Calculated properties

compound  case  method  remark  result
4H-SiC  fluorine–sulfur defect pair (F_i–S_C), lowest-energy configuration for each charge state  HSE06 hybrid DFT  not checked against measurements  lowest principal value of the elastic dipole (positive if it expands the crystal) (charge -1, Fermi level at the valence band top) 23.9 eV; middle principal value of the elastic dipole (positive if it expands the crystal) (charge -1, Fermi level at the valence band top) 26.8 eV; highest principal value of the elastic dipole (positive if it expands the crystal) (charge -1, Fermi level at the valence band top) 28.7 eV
low-density non-crystalline InGaZnO4 (mass density 4.75 g/cm³)  In atom (neighbours O at 2.05, 2.11, 2.13, 2.14 and 2.23 Å; nearest metal Zn at 2.94 Å; 4.37 Å from the defect) at an O vacancy holding one H (charge 0; as H on metal; the missing O was bonded to 2 In, 1 Ga and 1 Zn; nearest metals In at 1.9 Å, In at 2.5 Å, Zn at 2.6 Å, Ga at 2.9 Å and Zn at 3.4 Å)  HSE06 on r²SCAN geometries  a learned potential made the glass; it may ionize in a larger cell; this form is never the stable one in HSE06  net s spin on the atom (in its PAW sphere) 0.005 electrons; net p spin on the atom (in its PAW sphere) 0.000 electrons; net d spin on the atom (in its PAW sphere) 0.000 electrons
pristine α-Al2O3(1-102)  etch step *OH + *OH → *O + H2O(g) (H2O forming from OH and a neighbouring OH; once the site has reacted with 2 HCl), 1.22 nm² slab model  r²SCAN+rVV10  not checked against measurements; a better way to the gas may need less; the initial surface may have a lower form  overall barrier (largest rise from any state to a later one, desorption included) 4.06 eV
CO/HfN(100) with mixed Hf/N termination  -  rev-vdW-DF2  -  zero-point energy change on adsorption 0.05 eV; net Bader charge on the adsorbate -0.42 e; work function change on adsorption (one adsorbate per 1.03 nm²) 0.37 eV; highest harmonic wavenumber of the adsorbate 1894 cm-1
N diffusion along the (10-12)[1-210] symmetric tilt grain boundary in hcp Ru  -  RPBE  the same calculation in r2SCAN missed its lab check  energy of the substitutional N above the most stable state of N there 1.22 eV; energy of the interstitial N above the most stable state of N there 0.00 eV
pre-reactive complex for the protonolysis reaction Ta(NH2)3Cl2 + NH3 → Ta(NH2)4Cl + HCl in the gas phase  2S+1 = 1  ωB97X-D3(BJ)  -  H-Cl distance (bond that the reaction forms) 2.65 Å; H-Cl Mayer bond order (bond that the reaction forms) 0.00
Ge(100)-(2×1), with one H on each dimer atom  reaction Ge-H* + SiCl4 → Ge-Cl* + SiHCl3 (ligand's swap with surface hydrogen), 1.28 nm² cell  transition-state theory on ωB97M-V//r²SCAN+rVV10 with a CCSD(T) cluster correction  not checked against measurements  log10 of the rate constant of crossing the barrier in s⁻¹ (from the adsorbed state, 300 °C) -3.3; log10 of the rate constant of crossing the barrier in s⁻¹ (from the adsorbed state, 400 °C) -1.0
free-standing rutile (P42/mnm) TiO2(110) slab with 6 cation layers  1 Si_Ti in a bare 2×1 cell of 38 Å², dopants in the first subsurface cation layer  one-shot HSE06 on r²SCAN+rVV10 orbitals and geometries  not checked against measurements; one-shot gaps come out too wide in this compound; the k-mesh can miss a band edge  electron affinity (face near the dopants) 4.49 eV; electron affinity (far face) 4.39 eV; calculated band gap (counting any surface states) 3.82 eV